First-principles data

HSE06 run on CaGeO3 perovskite in Pnma, +0.5% uniaxial strain along [001] finished: calculated electronic band gap = 3.90 eV
PBEsol run on half-Heusler TiIrAs finished: bulk modulus B_0 = 187 GPa
HISS run on zirconium disulphide in R-3m finished: calculated lowest direct band-gap energy E_dir = 2.753 eV
PBEsol run on LiGaSeS in I212121 finished: lowest Γ-point phonon frequency excluding acoustic modes (imaginary reported as negative) = 83.06 cm^-1
r2SCAN run on Sc₃GaO₆ in R-3 finished: heat of formation = -3.42 eV per atom
MACE-MPA-0 (machine-learned potential) run on Pt2Mo-type VNi2 in Immm, +0.8% biaxial strain in the (010) plane finished: strain energy per atom = 0.886 meV/atom, half-trace of the in-plane stress tensor (compression negative) = 1.490 GPa
BLYP run on KTl2AlF6 in Fm-3m finished: heat of formation = -2.95 eV per atom
PET-OMAD-S (machine-learned potential) run on TaMoPt₂ in Cmmm finished: bulk modulus B_0 = 279 GPa
r2SCAN+D3(BJ) run on Cd₄ZnS₄Se in R3m, (0001) biaxial strain, ε_∥ = +3.6%, ε_⊥ = 0 finished: calculated electronic band gap = 1.33 eV
PBEsol run on CsNa₂P in R-3m (remark: doubtful: the gap is so narrow that the bands may be inverted) finished: electron band mass = 0.09 m0
HSE06 run on rock salt strontium monosulfide in Fm-3m finished: calculated electronic band gap = 3.47 eV [expt.: band gap = 4.1 eV (298 K)]
HSE06 run on CsKPdI₂Cl₂ in P2/m finished: ρ = 3.647 g cm⁻³, mean NN distance = 2.730 Å, a-axis lattice constant = 7.460 Å, cell parameter along the b axis = 4.640 Å, lattice parameter c = 8.122 Å, lattice angle β of the conventional cell = 102.4 deg
HSE06 run on Cr₂Mn₃Al in P4/mmm finished: DOS within ~0.2 eV of E_F = 0.219 states/eV per atom
PBEsol run on AlB₂P₃ in P3m1 (remark: doubtful: it relaxed to a cell whose proportions differ from the given one's by over 8%) finished: average volume per atom = 14.2 Å³/atom
DD-r2SCANH run on CsLiSnBr₄Cl₂ in C2 finished: calculated electronic band gap = 5.19 eV
TM run on Zr6HfAl in P-6m2 finished: average volume per atom = 21.9 Å³/atom
HSE06 run on BaAgSi3 in I4mm finished: heat of formation = -0.18 eV per atom
r2SCAN run on In₂Ga₃NAs₄ in R3m, +1% isotropic strain within the (0001) plane (remark: without LO-TO splitting) finished: ω_max(Γ) = 580 cm^-1
r2SCAN run on tetragonal scheelite bismuth orthovanadate, +3% isotropic strain within the (110) plane finished: lowest Γ-point phonon frequency excluding acoustic modes (imaginary reported as negative) = -46.75 cm^-1, average high-frequency dielectric constant = 5.941, static refractive index n(0) averaged over directions = 2.438 [expt.: unstrained BiVO4 (phase not stated): refractive index = 2.45 (single crystal, at 670 nm, mean refractive index)]
rSCAN run on NbTi₂Mo in Fm-3m finished: DOS within ~0.2 eV of E_F = 1.803 states/eV per atom, mean Fermi speed = 4.018 10⁵ m/s
N12 run on GaAl3P2Bi2 in R3m finished: average volume per atom = 25.3 Å³/atom
HSE06 run on KSnP in R3m (remark: doubtful) finished: electron band mass = 0.32 m0
PBEsol run on In4NP2As in R3m, at 8 GPa finished: lowest Γ-point phonon frequency excluding acoustic modes (imaginary reported as negative) = 23.99 cm^-1
r2SCAN run on Tl₄Pt₂S₂TeSe in Cm, constrained to the Cs₄Pt₂S₂TeSe lattice (remark: without LO-TO splitting) finished: ω_max(Γ) = 286 cm^-1
PBEsol run on CdHfZn₄ in P6/mmm finished: lowest Γ-point phonon frequency excluding acoustic modes (imaginary reported as negative) = 83.86 cm^-1, phonon contribution to the basal-plane electrical resistivity at 300 K = 13.56 μΩ·cm, e-ph resistivity at 300 K (I ∥ c) = 9.695 μΩ·cm, electron-phonon coupling parameter = 0.314, electron MFP at 300 K = 11.15 nm
PBEsol run on Z-phase TaCrN in P4/nmm finished: average volume per atom = 10.9 Å³/atom
r2SCAN run on LaNiO₂ in P4/mmm, -1.6% isotropic strain within the (001) plane finished: DOS within ~0.2 eV of E_F = 0.128 states/eV per atom, spin polarisation in the vicinity of the Fermi level = 55.26 %, max. atomic spin moment m_s = 0.892 Bohr magnetons
HSE12 run on CuAgGaAlO₄ in I-4 (remark: doubtful) finished: calculated electronic band gap = 1.77 eV
LDA run on KBr3 in P-1 finished: calculated lowest direct band-gap energy E_dir = 1.327 eV
vdW-DF-C09 run on Mo₂OF₈ in C2/m finished: max. atomic spin moment m_s = 0.757 Bohr magnetons
r2SCAN run on ZrOSe in P4/nmm finished: polycrystalline shear modulus in the Voigt-Reuss-Hill approximation = 80.40 GPa, E_VRH = 204.8 GPa, second-order elastic constant C11 = 264.4 GPa, second-order elastic constant C12 = 132.7 GPa, second-order elastic constant C13 = 103.9 GPa
PBEsol run on MgVRh2 in P4/mmm (remark: without LO-TO splitting) finished: ω_max(Γ) = 305 cm^-1